Simulation summary

Compound, Symmetry, System, Theory, Result, expt.
Ga3SbAs2, "P3m1, no. 156", "neutral V_Sb, 24-atom host supercell", PBE, average outward displacement of the defect's nearest neighbors -0.143 angstrom; largest atomic shift in the host crystal 0.628 angstrom, -
A-type gadolinium(III) oxide, -, "(0001) surface, 11.5 Å thick", LDA, surface energy σ 1.04 J/m^2, -
Ta-Cu compound TaCu, "R-3m, no. 166", "(10-10) surface, 5.6 Å thick", PBEsol, average nearest-neighbor distance 2.642 angstrom; height difference between the highest and lowest nuclei in the film 4.477 angstrom; shortest interatomic distance d_min 2.534 angstrom, -
aluminum trifluoride, "Cmcm, no. 63", -, PBE, ΔEf -3.52 eV/atom, "AlF3 (hexagonal, R-3c): formation enthalpy -1510.4 kJ/mol (298 K)"